## PuTiBr6 (C2/m)
r2SCAN+U+rVV10 results
Ti–Br nearest-neighbor distance: 2.57 Å
Pu–Br nearest-neighbor distance: 2.86 Å

## C17H13BrO2Se (P-1)
r2SCAN+rVV10 results
C–H nearest-neighbor distance: 1.08 Å
C–O nearest-neighbor distance: 1.35 Å
shortest C–C distance: 1.37 Å
O–Se nearest-neighbor distance: 1.66 Å
C–Br nearest-neighbor distance: 1.91 Å

## LaSc4Si4 (P2_12_12_1)
r²SCAN results
shortest Si–Si distance: 2.42 Å
Sc–Si nearest-neighbor distance: 2.71 Å
La–Si nearest-neighbor distance: 2.96 Å

## Y5Co2Pt (I4/mcm)
r²SCAN results
shortest Co–Co distance: 2.18 Å
Y–Co nearest-neighbor distance: 2.90 Å
Y–Pt nearest-neighbor distance: 3.06 Å

## Cu2Au4Zn3 (C2/m)
r²SCAN results
Au–Zn nearest-neighbor distance: 2.64 Å
Cu–Au nearest-neighbor distance: 2.66 Å

## HfZrCoAs (P2_1/m)
r²SCAN results
Co–As nearest-neighbor distance: 2.44 Å
Hf–Co nearest-neighbor distance: 2.64 Å
Zr–Co nearest-neighbor distance: 2.64 Å

## CsRbLi4Sb2 (Pmm2)
r2SCAN+rVV10 results
shortest Li–Li distance: 2.79 Å
Li–Sb nearest-neighbor distance: 2.79 Å
Rb–Li nearest-neighbor distance: 3.58 Å
Cs–Li nearest-neighbor distance: 3.59 Å

## TlBi(CO3)2 (C2/c)
r²SCAN results
C–O nearest-neighbor distance: 1.25 Å
Bi–O nearest-neighbor distance: 2.39 Å
Tl–O nearest-neighbor distance: 2.84 Å

## Ca2Pd5Zn4 (Fmmm)
r²SCAN results
Pd–Zn nearest-neighbor distance: 2.48 Å
Ca–Zn nearest-neighbor distance: 3.21 Å

## PrSb5O12 (R-3m)
r²SCAN results
Sb–O nearest-neighbor distance: 1.98 Å
Pr–O nearest-neighbor distance: 2.67 Å

## SrMg2SnSi (I4mm)
r²SCAN results
Sn–Si nearest-neighbor distance: 2.68 Å
Mg–Si nearest-neighbor distance: 2.74 Å
Sr–Sn nearest-neighbor distance: 3.52 Å

## Ti2ReB2 (P4/mbm)
r²SCAN results
shortest B–B distance: 1.82 Å
Ti–B nearest-neighbor distance: 2.37 Å
Re–B nearest-neighbor distance: 2.41 Å

## La3Ga8Al3 (Immm)
r²SCAN results
shortest Ga–Ga distance: 2.62 Å
Ga–Al nearest-neighbor distance: 2.64 Å
La–Ga nearest-neighbor distance: 3.18 Å

## Rb5SbS4Br2 (Amm2)
r2SCAN+rVV10 results
Sb–S nearest-neighbor distance: 2.34 Å
Rb–S nearest-neighbor distance: 3.24 Å
Rb–Br nearest-neighbor distance: 3.35 Å

## YAgS2 (P-42_1m)
r²SCAN results
Ag–S nearest-neighbor distance: 2.60 Å
Y–S nearest-neighbor distance: 2.76 Å

## Ni7ZnSb2 (I4/mmm)
r²SCAN results
shortest Ni–Ni distance: 2.48 Å
Ni–Zn nearest-neighbor distance: 2.48 Å
Ni–Sb nearest-neighbor distance: 2.54 Å

## Bi2AuPuO8 (P-1)
r²SCAN results
Pu–O nearest-neighbor distance: 1.85 Å
Au–O nearest-neighbor distance: 2.00 Å
Bi–O nearest-neighbor distance: 2.17 Å

## K3Bi2PuSe6 (C2/m)
r2SCAN+rVV10 results
Pu–Se nearest-neighbor distance: 2.94 Å
Bi–Se nearest-neighbor distance: 2.96 Å
K–Se nearest-neighbor distance: 3.28 Å

## LiTl2PaTe4 (P2/m)
r2SCAN+rVV10 results
Pa–Te nearest-neighbor distance: 2.92 Å
Li–Te nearest-neighbor distance: 2.99 Å
Tl–Te nearest-neighbor distance: 3.38 Å

## C6H7IO3 (P2_1)
r2SCAN+rVV10 results
H–O nearest-neighbor distance: 0.98 Å
C–H nearest-neighbor distance: 1.08 Å
C–O nearest-neighbor distance: 1.24 Å
shortest C–C distance: 1.35 Å
C–I nearest-neighbor distance: 2.09 Å

## La2AgAl3 (P63/mmc)
r²SCAN results
Ag–Al nearest-neighbor distance: 2.84 Å
shortest La–La distance: 3.09 Å

## PbBe2(PO4)2 (P21/c)
r²SCAN results
P–O nearest-neighbor distance: 1.51 Å
Be–O nearest-neighbor distance: 1.59 Å
Pb–O nearest-neighbor distance: 2.56 Å

## Cs2KCdF5 (Immm)
r²SCAN results
Cd–F nearest-neighbor distance: 2.18 Å
Cs–F nearest-neighbor distance: 2.92 Å
K–F nearest-neighbor distance: 3.15 Å

## AgInSbSe4 (Imma)
r2SCAN+rVV10 results
Ag–Se nearest-neighbor distance: 2.58 Å
In–Se nearest-neighbor distance: 2.73 Å
Sb–Se nearest-neighbor distance: 2.78 Å